Calculated properties

According to RPBE on r2SCAN geometries, vacancy-mediated migration of La in TiAl₃ [I4/mmm, #139] (on Al's site, paired with a vacancy of Al) (remark: not checked against measurements) has a solute–vacancy binding energy (positive = attractive) of 1.19 eV.
At the PBEsol on r2SCAN geometries level, vacancy-mediated migration of Co in NiAl [Pm3̄m, #221] (on Al's site, paired with a vacancy of Al) (remark: not checked against measurements) shows a solute–vacancy binding energy (positive = attractive) of 0.09 eV.
According to RPBE on r2SCAN geometries, Co migration by the vacancy mechanism in WSi2 [I4/mmm] (on Si's site, paired with a vacancy of Si) (remark: not checked against measurements; may not be converged with the cell's size; the lone guest isn't fully relaxed) has a solute–vacancy binding energy (positive = attractive) of -0.12 eV.
According to optB86b-vdW on r2SCAN geometries, vacancy-mediated migration of Ge in RuAl [Pm3̄m, #221] (on Al's site, paired with a vacancy of Al) (remark: not checked against measurements; a structure wasn't relaxed in its final electronic state; the vacancy wasn't relaxed in its final electronic state) has a solute–vacancy binding energy (positive = attractive) of 0.09 eV.
According to PBEsol on r2SCAN geometries, Si migration by the vacancy mechanism in CuAl2 [I4/mcm] (on Al's site, paired with a vacancy of Al) (remark: not checked against measurements) has a solute–vacancy binding energy (positive = attractive) of 0.11 eV.
According to DFT (r2SCAN), vacancy-mediated migration of Ni in MoSi₂ [I4/mmm, #139] (on Mo's site, paired with a vacancy of Mo) (remark: not checked against measurements; may not be converged with the cell's size) has a solute–vacancy binding energy (positive = attractive) of 0.24 eV.
At the optB86b-vdW on r2SCAN geometries level, W migration by the vacancy mechanism in TiN [Fm-3m] (on Ti's site, paired with a vacancy of Ti) (remark: not checked against measurements) shows a solute–vacancy binding energy (positive = attractive) of 0.24 eV.
At the DFT (r2SCAN) level, vacancy-mediated migration of Ge in Al₃Sc [Pm3̄m, #221] (on Al's site, paired with a vacancy of Al) (remark: not checked against measurements) shows a solute–vacancy binding energy (positive = attractive) of 0.28 eV.
At the PBEsol on r2SCAN geometries level, vacancy-mediated migration of Pt in ZrN [Fm3̄m, #225] (on N's site, paired with a vacancy of N) (remark: not checked against measurements) shows a solute–vacancy binding energy (positive = attractive) of 0.04 eV.